Simulation summary

At the r2SCAN+rVV10//rev-vdW-DF2 level, Ni(tmeda)Cl2 adsorbed on Ni/Si-terminated NiSi(111) (tmeda: tetramethylethylenediamine) (remark: the same calculation in rev-vdW-DF2 missed its lab check on binding energies; may be bound too weakly, as this method favours another spin) shows a harmonic free energy of adsorption at 10 Pa (200 °C) of -0.87 eV, a harmonic free energy of adsorption at 10 Pa (300 °C) of -0.61 eV and a harmonic free energy of adsorption at 10 Pa (400 °C) of -0.35 eV.